Computed values

triclinic C24H16Br4Cu2FeN8 [P-1] | r2SCAN+rVV10 | elastic constant (C11) 31.0 GPa | elastic constant (C12) 18.2 GPa | elastic constant (C13) 13.5 GPa | elastic constant (C22) 42.4 GPa | elastic constant (C23) 14.5 GPa | elastic constant (C33) 37.4 GPa
tetragonal La4SbTe7 [P-4m2] | r2SCAN+rVV10 | elastic constant (C11) 98.7 GPa | elastic constant (C12) 55.9 GPa | elastic constant (C13) 31.4 GPa | elastic constant (C33) 103 GPa | elastic constant (C44) 29.0 GPa | elastic constant (C66) 41.2 GPa